Computed values

crystal & space group & case & method & remark & result \\
\hline
zinc blende indium monophosphide & No. 216 & complex of substitutional magnesium on the indium site and a phosphorus-on-indium antisite (Mg_In–P_In), charge -1, C1 symmetry, local vibrational mode: the highest of 14 found about its light atoms & r2SCAN & further local modes may be missing & share of the mode's kinetic energy (on the defect's P) 0.54; share of the mode's kinetic energy (on a P 2.23 Å from the defect's P) 0.30; share of the mode's kinetic energy (on a P 2.26 Å from the defect's P) 0.12; angle of the motion from a ⟨110⟩ direction (for the defect's P) 12 degrees \\
CH3CH(CH3)OH* → CH3C(CH3)OH* + H* on Ru(0001) at a precoverage of 1.3 COD per nm² & - & 1.59 nm² cell, cod: 1,5-cyclooctadiene & harmonic transition-state theory on optB88-vdW//rev-vdW-DF2 & the same calculation in rev-vdW-DF2 missed its lab check on clean surfaces' barriers; may be too fast, as any rise to the separated fragments isn't counted & log10 of the forward rate constant in s⁻¹ (200 °C) 4.0; log10 of the forward rate constant in s⁻¹ (300 °C) 5.5; log10 of the forward rate constant in s⁻¹ (400 °C) 6.6 \\
Ce-alloyed polar Pca2₁ ZrO2 with Ce on 6.25% of cation sites & - & (001) film at +2% biaxial strain, one quasi-random Zr30Ce2O64 cell, uniform polarization reversal with the polar and spacer layers swapping roles & HSE06 on r²SCAN+rVV10 geometries & the band's highest image may be no saddle & calculated band gap (at the transition state) 4.08 eV \\
elemental silicon & No. 227 & substitutional Zr on the Si site at the 30° Shockley partial dislocation, Burgers vector 1/6⟨112⟩, line along ⟨110⟩, glide plane (111), core structure: glide set, with its core atoms paired along the line, one defect per 15.4 Å of line & r2SCAN & this method missed its lab check & binding energy to the dislocation (positive if they attract, charge 0) 1.14 eV \\
bond scission of adsorbed CHCHCHCHCHC that gives CHCCHCHCHC* and H* on platinum (111) & - & - & harmonic transition-state theory on r²SCAN+rVV10//rev-vdW-DF2 & the same calculation in rev-vdW-DF2 missed its lab check on barriers & log10 of the forward rate constant in s⁻¹ (200 °C) 3.7; log10 of the forward rate constant in s⁻¹ (300 °C) 5.5; log10 of the forward rate constant in s⁻¹ (400 °C) 6.9; log10 of the backward rate constant in s⁻¹ (300 °C, per site at unit coverages) 3.1 \\
gaseous Sc(iPr)Cl2 & - & name: dichloro(isopropyl)scandium & G0W0@ωB97X-D3(BJ)//ωB97X-D3(BJ) & not checked against measurements & binding energy of occupied level 7 (counted from the highest, with levels of like energy grouped) 12.9 eV; binding energy of occupied level 8 (counted from the highest, with levels of like energy grouped) 14.4 eV; binding energy of occupied level 9 (counted from the highest, with levels of like energy grouped) 14.9 eV; binding energy of occupied level 10 (counted from the highest, with levels of like energy grouped) 15.8 eV; binding energy of occupied level 11 (counted from the highest, with levels of like energy grouped) 16.2 eV; binding energy of occupied level 12 (counted from the highest, with levels of like energy grouped) 19.4 eV \\
a-In-Zn-O (cation ratio In:Zn = 2:1) & - & O atom (bonded to 3 In; 3.17 Å from the defect) at two interstitial H from a split H2 (charge 0; as one H on metal and a hydroxyl; the metals nearest to either H are Zn at 1.6 Å, Zn at 1.7 Å, In at 2.6 Å, Zn at 2.6 Å and In at 2.6 Å) & r2SCAN & such values missed their lab check; a learned potential made the glass & quadrupole coupling C_Q of ¹⁷O 2.63 MHz; field-gradient asymmetry η 0.54 \\
Ta-terminated (0001) face of θ-TaN & - & ordered monolayer of the carboxylic acid C5H10O2 (R-COOH → RCOO* + ½ H2, R = butyl), 4.48 molecules per nm², 1 per cell & rev-vdW-DF2 & this kind of calculation missed its lab check; a carboxylate has bent over, and binds through its carbon too & monolayer thickness (from the uncoated surface's top atom to the molecules', not counting H) 5.9 Å \\
diffusion of Si along the coincidence interface between Al(111) and Ti-terminated TiN(111) & - & matched at 13:12 surface cells, rotated by 16.1°, TiN strained by -1.7% and -1.7% & PBEsol & the same calculation in r2SCAN missed its lab check; an idealized interface & migration barrier of the pair of substitutional Si and a vacancy on Al sites (along [-101]) 0.83 eV; migration barrier of the pair of substitutional Si and a vacancy on Al sites (along [1-21]) 0.83 eV \\
clean (010) face of orthorhombic NiSi (Pnma, shortest axis b) & - & C atom (bonded to H and 2 C, and to Si of the surface; one of 2 alike) of intact adsorbed CpH, coverage 0.89 per nm² & r²SCAN ΔSCF on r²SCAN+rVV10 geometries & its lab check passed, but had no case like this; the thin slab distorts; the surface is metastable, as it has a lower form & core-level C 1s binding energy (from the Fermi level, calibrated to one measured line) 283.99 eV \\
the aqueous cleavage of the Si-Si bond of SiH(OSiH3)(SiH3)-SiH3 (a cluster model of silicon's native oxide) by HF2⁻ & - & 3 further explicit waters, etchant at 1 mol/L, associative path & ωB97M-V/SMD//B3LYP-D4 & this method missed its lab check; no saddle was found, so a constrained structure stands in for it & electronic energy of the first transition state relative to the separated reactants (Si-F forms) -31.1 kJ/mol \\
zinc-blende GaAs & F-43m & As on Ga's site next to Si on Ga's site, charge +1, Cs symmetry, atom: the defect's Si, with 4 As as neighbours & r2SCAN & the cell may be too small & single-atom (Einstein) wavenumber (stiffest axis, with all other atoms held) 351 cm-1; single-atom (Einstein) wavenumber (middle axis, with all other atoms held) 342 cm-1; single-atom (Einstein) wavenumber (softest axis, with all other atoms held) 336 cm-1 \\
reaction Rh(MeCp)(chd)(g) + 12 HCOOH(g) → Rh(s) + C6H6(g) + 18 CO(g) + 21/2 H2(g) + 6 H2O(g) & - & chd: 1,3-cyclohexadiene & ωB97M(2) with measured sublimation enthalpies & the same calculation in ωB97M-V missed its lab check & reaction enthalpy at 298 K 10.80 eV \\
aqueous conversion of [Cu(C6H15NO3)(H2O)]²⁺ (trigonal bipyramidal, doublet, ligand bound by 3 alcohol OH and 1 amine N, protonated at coordinated alcohol O ×3) to [Cu(C6H15NO3)(H2O)3]²⁺ (octahedral, doublet, ligand bound by 2 alcohol OH and 1 amine N, protonated at alcohol O and coordinated alcohol O ×2) & - & balanced by liquid water; ligand, in any protonation state: triethanolamine & PBE0-D3(BJ)/SMD//B3LYP-D4 with no outer waters & not checked against measurements; a structure keeps a stray imaginary mode & standard Gibbs energy change at 25 °C 20.2 kJ/mol \\
4H-carborundum & - & complex of substitutional arsenic on the silicon site and a silicon-on-carbon antisite (As_Si–Si_C), 4H polytype, charge 0, spin 1/2, on the hexagonal site of C and the quasi-cubic site of Si, about Cs symmetry & DD-PBE0 on HSE06 geometries & this charge is never the stable one & net spin on all the As atoms 0.15 electrons; net spin on all the C atoms 0.50 electrons; net spin on all the Si atoms 0.35 electrons \\
Al–EtCp bond cleavage in Al(CH3CH(CH2)CH3)(EtCp)*, giving Al(CH3CH(CH2)CH3)* and EtCp*, on Al/Ru-terminated RuAl(110) & - & - & harmonic transition-state theory on optB88-vdW//rev-vdW-DF2 & the same calculation in rev-vdW-DF2 missed its lab check on barriers; an adsorbate's ring lies on the surface, and has nearly left its metal & log10 of the forward rate constant in s⁻¹ (200 °C) 11.4; log10 of the forward rate constant in s⁻¹ (300 °C) 11.7; log10 of the forward rate constant in s⁻¹ (400 °C) 11.9 \\
HCOOH* dissociation into HCO* and OH* on F-precovered Mo(321) (10.8 F/nm²) & - & 1.11 nm² cell & optB88-vdW//rev-vdW-DF2 & not checked against measurements; the layer rearranges into a higher form than its reference, and a lower one may exist & reaction energy (each species adsorbed separately) -0.88 eV \\
CH3CH2CH2C(ads) → CH3CH2CHC(ads) + H(ads) on Al/Cu-terminated θ-CuAl2(101) & - & - & RPBE//rev-vdW-DF2 & - & activation barrier from the adsorbed reactant 1.03 eV \\
Cu substituting for Ti at the Σ5 (210)[001] symmetric tilt boundary in rocksalt TiN & - & one solute atom per 0.80 nm² & r2SCAN & not checked against measurements & Rice-Wang change in the work of separation per solute atom (negative if embrittling) (solute left where the cleavage finds it) -0.39 eV; change in the work of separation per area (solute left where the cleavage finds it) -0.08 J/m²; free-surface segregation energy from a substitutional site in bulk TiN (negative if bound) (solute left where the cleavage finds it) -1.28 eV \\
Al2O3 (amorphous) & - & one triplet O2 molecule, at one cell's lowest site, centred 2.23 Å from the nearest atom of the undisturbed glass, closest contact O to O 2.41 Å & r²SCAN+rVV10 & not checked against measurements; a learned potential made the glass; the search can miss sites where the gas takes an electron or reacts & solution energy (from the free gas, negative if bound) 0.51 eV; zero-point correction to the solution energy 0.05 eV \\
gaseous Mo(NH2)3Cl & - & - & ωB97M-V//ωB97X-D3(BJ) & - & energy of the singlet relative to the triplet 14.8 kJ/mol \\
aqueous [Ba(NO3)(H2O)8]⁺ & - & capped square antiprismatic, singlet, ligand bound by 1 O; ligand, in any protonation state: nitrate & ωB97M-V/SMD//B3LYP-D4 with no outer waters & - & HOMO energy -10.241 eV; LUMO energy (may be a diffuse state) 0.275 eV; continuum solvation energy -401.2 kJ/mol; dipole moment (about the center of mass) 22.01 D \\
near-interface Ge dangling bond with three O back-bonds at GeO2/Ge(001) & - & 3.7 Å into the amorphous GeO2 from interface 2, total charge 0, reaction: Ge-Cl + H2O → Ge-OH + HCl & r2SCAN & one path at one site in one model; an end point may not be fully relaxed; not checked against measurements & energy of the initial state relative to the neutral passivated site alone and H2O in the gas -0.08 eV; energy of the transition state relative to the neutral passivated site alone and H2O in the gas 0.57 eV; energy of the final state relative to the neutral passivated site alone and H2O in the gas -0.38 eV \\
W(cyclo[CCHCHCHCHCH]) adsorbed on Si-terminated tetragonal WSi2(112) precovered with 14.5 Si per nm² & - & 1.24 nm² cell & RPBE//rev-vdW-DF2 & the same calculation in rev-vdW-DF2 missed its lab check on clean surfaces; the surface itself rearranges; the layer rearranges into a higher form than its reference, and a lower one may exist; the search may have missed a lower arrangement of the layer & formation energy (against W(s), CH4(g) and H2(g)) 7.95 eV; change in adsorption energy from the clean surface (positive if weaker) 0.98 eV \\
a-Ga-Zn-O (cation ratio Ga:Zn = 5:1) & - & O atom (bonded to 3 Ga; 3.36 Å from the defect) at interstitial H (charge -1; as a hydroxyl; nearest metals Ga at 2.4 Å, Ga at 2.5 Å, Ga at 2.5 Å, Ga at 2.7 Å and Ga at 2.9 Å) & r2SCAN & not checked against measurements; a learned potential made the glass; metals trap two of the electrons; includes a lasting rearrangement of the glass; without the cell's charged background, about 0.2 eV higher per unit of positive charge; with the core hole its sign may differ & initial-state O 1s binding-energy shift (relative to its element's mean in the defect-free film) 0.01 eV; initial-state O 1s binding-energy shift (relative to the same atom without the defect) -0.49 eV \\
hydroxylated m-HfO2(-111) with 2.3 terminal and 2.3 bridging OH groups per nm² & - & band of the antisymmetric Hf-O stretch of O bonded to three Hf and Mo (mixed with the Hf-O stretch of OH bonded to two Hf; the higher in wavenumber of 2 such; one mode per cell) at the reacting site after the step O-H* + MoF6 → O-MoF5* + HF, 1.3 nm² cell & r²SCAN+rVV10 & such values missed their lab check in r2SCAN+rVV10; other bonds also changed, which the equation doesn't show; the product may have lower forms; less sure, as it couples to atoms that were held & harmonic wavenumber 606 cm-1; harmonic wavenumber with D in place of H 598 cm-1 \\
2H-WS2 (P63/mmc) with Sb on 2.08% of the S sites (7.7×10²⁰ cm⁻³) & - & bulk layered crystal, periodic array of neutral dopants, at the undoped r2SCAN+rVV10 lattice, no spin-orbit coupling & HSE06 on r²SCAN+rVV10 geometries & this method missed its lab check & optical effective mass along c (undoped host with as many holes in rigid bands) 0.889 m_e; optical effective mass perpendicular to c (undoped host with as many holes in rigid bands) 0.682 m_e \\
single Mo adatom on Al(111) with Ta in a quarter of its top layer & - & - & RPBE & not checked against measurements; the added element's arrangement is assumed & hopping diffusion barrier in the easiest direction 1.128 eV; barrier for exchange with a surface atom 1.128 eV \\
W(110) (clean surface) & - & surface W atom (bonded to 10 W, and to O and C of the adsorbate; 0.1 Å above the adsorbate-free surface's top heavy atom; one of 3 alike) beside the adsorbed product of the step Ni(CO)4 → Ni(CO)3* + CO*, coverage 0.88 per nm² & RPBE ΔSCF on r²SCAN+rVV10 geometries & its lab check passed, but had no case like this; the product may have lower forms & core-level W 4f7/2 binding energy (from the Fermi level, calibrated to one measured line) 31.48 eV; core-level W 4f7/2 binding-energy shift (relative to the substrate's own line) 0.09 eV \\
reaction SiH2OCH(CH3)2* → CH3CH(CH3)O* + SiH2* on Si/Ti-terminated C54-TiSi2(131) (axes a < b < c) & - & - & r²SCAN+rVV10//rev-vdW-DF2 & the same calculation in rev-vdW-DF2 missed its lab check & activation barrier from the adsorbed reactant 0.27 eV \\
alpha-quartz SiO2 & P3221 & F on O's site next to S on O's site, net spin 1 μB at charge 0 and 0 μB at charge -1, in a metastable form at charge 0 & r2SCAN & it has rearranged away from the named sites; one charge is never the lowest (negative U); one vibration describes it poorly; such values missed their lab check & Huang Rhys factor (charge 0, from the geometry of charge -1) 75; effective phonon energy (charge 0, along the 0/-1 configuration coordinate) 20 meV; Huang Rhys factor (charge -1, from the geometry of charge 0) 96; effective phonon energy (charge -1, along the 0/-1 configuration coordinate) 31 meV; emission width at 0 K (hole capture at charge -1) 0.51 eV \\
wurtzite aluminium nitride & - & complex of substitutional germanium on the aluminum site and a nitrogen-site vacancy (Ge_Al–V_N), charge -3, spin 1/2, about Cs symmetry, nucleus: Al with 3 N at 1.90 to 1.93 Å and 1 Ge at 2.34 Å, 2.34 Å from the atom with the most spin, mean of 2 alike & r²SCAN on HSE06 geometries & the isotropic part lacks core polarization & isotropic ²⁷Al hyperfine coupling a 101 MHz; axial ²⁷Al hyperfine coupling b (A∥ = a + 2b) 9.65 MHz \\